We ran scalar-relativistic CCSD(T) on the isolated neutral Ru–Ba diatomic system (lowest electronic state found, relative to the separate atoms) (remark: not checked against measurements) and found that its potential energy of interaction with the atoms 1.5 Å apart is 22.96 eV, its potential energy of interaction with the atoms 1.6 Å apart is 12.70 eV, its potential energy of interaction with the atoms 1.8 Å apart is 2.266 eV, its potential energy of interaction with the atoms 2 Å apart is -1.243 eV and its potential energy of interaction with the atoms 2.2 Å apart is -1.784 eV.

We ran r2SCAN on a Zn atom (bonded to 4 O; 2.46 Å from the defect) at interstitial H (charge +1; as a hydroxyl; nearest metals Zn at 2.5 Å, Zn at 2.5 Å, In at 2.7 Å, Zn at 2.7 Å and In at 3.0 Å) in amorphous In-Ga-Zn-O (In:Ga:Zn = 2:1:3) (remark: not checked against measurements; a learned potential made the glass; without the cell's charged background, about 0.2 eV higher per unit of positive charge; with the core hole its sign may differ) and found that its Zn 1s BE shift (initial state only) vs. mean Zn BE of the defect-free film is 0.75 eV and its Zn 1s binding energy shift without final-state effects, relative to the same atom in the absence of the defect is 0.22 eV.

When a C atom (in C2H5; bonded to 3 H and C) of reacted ZnEt2 (split into C2H5Zn (on Rh) and C2H5 (on Rh)) on bare Rh(111) (coverage 1.01 per nm²) is calculated with RPBE ΔSCF on r²SCAN+rVV10 geometries (remark: not checked against measurements; other products may be lower), the C 1s core-electron binding energy shift (ΔCEBE) from C bonded to 3 H and C in an isolated ZnEt2 molecule, with the adsorbate-free slab's work function added is -1.23 eV.

We ran r²SCAN+rVV10 on the reaction Si-O + H2 → Si-H + H-O of one molecule with one Si-O bond in non-crystalline HfSiO4 (at one 1.6 Å bond picked for a low product, with the attacked Si bonded to 4 O, and the leaving O to 2 Si at an angle of 130° to the bond, in the product) (remark: a learned potential made the glass; the attacked bond doesn't fully break) and found that its Si–O distance (attacked atom to leaving atom) is 1.86 Å, its separation between the Si under attack and the incoming molecule's attacking H is 1.48 Å, its distance of the transferred hydrogen from the incoming molecule's attacking hydrogen is 2.74 Å and its O(leaving)–H(transferred) distance is 0.99 Å.

When the gas-phase dissociation IrCp(py) → IrCp + pyridine (py: pyridine) is calculated with B2GP-PLYP-D3(BJ)//ωB97X-D3(BJ) (remark: not checked against measurements), the bond dissociation energy D_0 is 3.90 eV.

We ran r²SCAN+rVV10//rev-vdW-DF2 on solid Hf(C5Me5)(C7H15N2)(Me)2 (C7H15N2 has SMILES CCN=C[N-]C(C)(C)C) (molecular crystal, space group P21/c, 4 formula units per primitive cell, hypothetical packing copied from the Zr analogue, an ordered model of a disordered crystal) (remark: the same calculation in rev-vdW-DF2 missed its lab check on differences between like compounds) and found that its static sublimation energy without vibrational contributions is 137.4 kJ mol⁻¹ and its ΔH_sub(298 K) estimated as ΔE_static − 2RT is 132.4 kJ mol⁻¹.

We ran rev-vdW-DF2//r²SCAN+rVV10 on the reaction H* + H* → H2(g) (recombinative desorption) at neighbouring atoms of two dimers in one row (Si-H and Si-H) on H-covered Si(001)-2×1, with one C atom in the nearest like top site that isn't bonded to the site (2.36 nm² cell) (remark: not checked against measurements) and found that its E_rxn to fully separated products is 2.22 eV, its ΔE(ads. products), pre-desorption reaction energy is 2.13 eV and its desorption energy of the gas-phase product is 0.08 eV.

We ran LAK on r²SCAN geometries on an In atom (bonded to 5 O at 2.07 to 2.19 Å) in amorphous In-Ga-Zn-O (In:Ga:Zn = 2:1:1) (defect-free, quenched sample 5) (remark: such values missed their lab check, which had only other elements; a learned potential made the glass; the sign means little, as η is near 1) and found that its ¹¹⁵In NQCC (C_Q) is -202 MHz.

When the etch step *WO2 + *F → WO2F(g) (the W is an adatom, and takes F from the terrace) on W(110) with 0.9 F/nm² on the terrace (1.13 nm² cell) is calculated with r²SCAN+rVV10, the interatomic W-F distance in the activated complex (bond made by the reaction) is 2.93 Å, the W-F interatomic distance at the saddle point, shorter of two bonds the reaction breaks is 2.85 Å, the W-F interatomic distance at the saddle point, longer of two bonds the reaction breaks is 3.47 Å and the ω_imag at the TS, lower bound on its absolute value is 158 1/cm.

We ran r²SCAN + Kubo-Greenwood on PBEsol geometries on O atoms randomly occupying interstitial sites in cubic IrAl (space group Pm-3m) (11.8 per 100 lattice sites, atoms at rest, averaged over directions) (remark: not checked against measurements; over 15% unsure, as the sampled cells differ; spin-orbit coupling, which is left out, would probably raise it; a cell changed shape, which a film might not allow; not fully relaxed) and found that its ρ0 is 237 micro-ohm cm and its ρ_res/c (c = defect concentration) is 20 μΩ cm per % of sites.

When the etch step (*O)2SiCl2 + HF(g) → (*O)SiCl2F + *OH (HF breaking the Si-O back bond; once the site has reacted with 1 HCl) on α-cristobalite SiO2(101) surface with 4.9 single silanols/nm² (1.63 nm² cell) is calculated with transition-state theory on rev-vdW-DF2//r²SCAN+rVV10 (remark: r2SCAN+rVV10 missed its lab check on barriers), the base-10 logarithm of the reaction rate in s⁻¹ per unoccupied site, starting from the gaseous reactant at 1 Torr and 25 °C is -14.0, the base-10 logarithm of the reaction rate in s⁻¹ per unoccupied site, starting from the gaseous reactant at 1 Torr and 250 °C is -7.1, the base-10 logarithm of the reaction rate in s⁻¹ per unoccupied site, starting from the gaseous reactant at 1 Torr and 600 °C is -3.3, the common logarithm of the rate coefficient in s⁻¹ for crossing the barrier from the adsorbed state at 25 °C is -13.3, the common logarithm of the rate coefficient in s⁻¹ for crossing the barrier from the adsorbed state at 250 °C is -2.4 and the common logarithm of the rate coefficient in s⁻¹ for crossing the barrier from the adsorbed state at 600 °C is 3.3.

We ran B2GP-PLYP-D3(BJ)//ωB97X-D3(BJ) on the gas-phase dissociative ionization e⁻ + C2HF → CF⁺ + CH + 2 e⁻ (parent molecule: fluoroacetylene) (remark: this method's mean absolute error is over its lab check's limit) and found that its thermochemical threshold Eth(0 K) is 16.75 eV.

When wurtzite-structure Al0.75Sc0.25N containing 8.33 at.% zinc and 8.33 at.% hafnium relative to total cations (stress-free, one quasi-random Al28Sc12Hf4Zn4N48 cell, single domain) is calculated with r2SCAN (remark: not checked against measurements), the elastic stiffness coefficient c11 (Voigt notation) is 298 GPa, the elastic stiffness coefficient c12 (Voigt notation) is 143 GPa, the elastic stiffness coefficient c13 (Voigt notation) is 130 GPa, the elastic stiffness coefficient c33 (Voigt notation) is 210 GPa and the elastic stiffness coefficient c44 (Voigt notation) is 94 GPa.

When the MnP-type NiSi(010) / CsCl-type IrAl(110) junction (listed from the bottom up, matched at 4:9 surface cells, strained by up to 1.9%, each crystal's close-packed rows turned from the last one's by 9°) is calculated with r2SCAN (remark: this method missed its lab check; an idealized interface), the adhesion energy of IrAl on NiSi is 3.14 J/m².

When the gas-phase reaction MnCp(CO)2(thf) → MnCp(CO)(thf) + CO (thf: tetrahydrofuran) is calculated with a collision-limit estimate on r²SCAN-D4//PBE0-D3(BJ) (remark: not checked against measurements; a ground state's spin is unsure), the maximum possible log10 k∞ at 200 °C, k∞ in s⁻¹ is -3.7, the maximum possible log10 k∞ at 300 °C, k∞ in s⁻¹ is 0.6 and the maximum possible log10 k∞ at 400 °C, k∞ in s⁻¹ is 3.6.

We ran r2SCAN on a Zn atom (bonded to 4 O; 2.02 Å from the defect) at an O vacancy (charge +2; the missing O was bonded to 2 In and 1 Zn; nearest metals In at 1.9 Å, Zn at 2.0 Å, In at 2.2 Å, In at 3.0 Å and In at 3.2 Å) in amorphous ternary oxide containing indium and zinc in a mole ratio of 5 to 1 (remark: not checked against measurements; a learned potential made the glass; the structure isn't a minimum in HSE06; without the cell's charged background, about 0.2 eV higher per unit of positive charge; with the core hole its sign may differ) and found that its Zn 1s BE shift (initial state only) vs. mean Zn BE of the defect-free film is 0.04 eV and its Zn 1s binding energy shift without final-state effects, relative to the same atom in the absence of the defect is 0.37 eV.

When an O atom (neighbours Ga at 1.89 Å (which has 4 O), Ga at 1.96 Å (4 O), Ga at 2.01 Å (4 O); 1.77 Å from the defect) at an O vacancy (charge +2; the missing O was bonded to 2 Ga and 1 Zn; nearest metals Ga at 1.8 Å, Ga at 2.0 Å, Zn at 2.3 Å, Zn at 3.0 Å and Zn at 3.7 Å) in InGaZnO4 in a low-density amorphous state at 5.24 g/cm³ (1 eV broadening, energy scale calibrated to ZnO's measured peak) is calculated with r²SCAN with half a core hole (remark: such values missed their lab check; a learned potential made the glass; includes a lasting rearrangement of the glass), the photon energy at which the O K-edge absorption cross section first reaches 0.25 Mb is 532.56 eV, the normalized first moment of the O K-edge XAS spectrum over 528–548 eV is 538.71 eV and the energy of the sole O K-edge XANES peak is 534.7 eV.

When dicobalt hexacarbonyl tert-butylacetylene adsorbed on Mo(110), with half a layer of O in threefold hollows (2×1) (coverage 0.55 per nm², intact) is calculated with r²SCAN+rVV10 (remark: at best metastable, as a reacted form is lower in r2SCAN+rVV10), the shortest bond from adsorbate C to surface Mo is 2.07 Å, the shortest bond from adsorbate O to surface Mo is 2.12 Å, the largest-magnitude change in C-O bond length on adsorption (signed) is 0.199 Å, the largest-magnitude change in Co-C bond length on adsorption (signed) is 0.108 Å and the largest C-C bond length change, adsorbed minus free molecule is -0.021 Å.

We ran scalar-relativistic CCSD(T) on the isolated neutral Sn–Re diatomic system (lowest electronic state found, relative to the separate atoms) (remark: not checked against measurements) and found that its potential energy of interaction with the atoms 1 Å apart is 291.6 eV.

When SiH2Cl(ads) → SiH2(ads) + Cl(ads) on Si-terminated Mo5Si3(110) is calculated with rev-vdW-DF2 (remark: not checked against measurements), the reaction energy at infinite separation of the adsorbed species is -0.13 eV.

We ran r2SCAN on 1/2[110](001) slip in cubic Ni3Ga (space group Pm-3m) (between atomic planes 1.77 Å apart) and found that its magnitude of the slip displacement vector is 2.500 Å.

We ran ωB97M-V//ωB97X-D3(BJ) on the gas-phase dissociative ionization e⁻ + SiMe2(NMe2) → SiMe2 + NMe2⁺ + 2 e⁻ (remark: not checked against measurements; a ground state's spin is unsure; the ion is taken intact, though it has a lower isomer) and found that its thermochemical threshold Eth(0 K) is 11.59 eV.

When N on O's site in amorphous In-Zn oxide (In:Zn = 1:5) (mean over sites) is calculated with HISS (remark: a learned potential made the glass; not checked against measurements, and a related check on crystals missed; a single hole may be bound too weakly), the correlation energy U including structural relaxation is -0.20 eV.

When the isolated neutral Na–Ag diatomic system (lowest electronic state found, classical scattering by the repulsive part of the potential, by centre-of-mass energy) is calculated with scalar-relativistic LDA (remark: not checked against measurements), the elastic momentum-transfer cross section Qm at 100 eV is 3.48 Å², the elastic momentum-transfer cross section Qm at 300 eV is 2.05 Å², the elastic momentum-transfer cross section Qm at 1000 eV is 1.01 Å² and the elastic momentum-transfer cross section Qm at 3000 eV is 0.480 Å².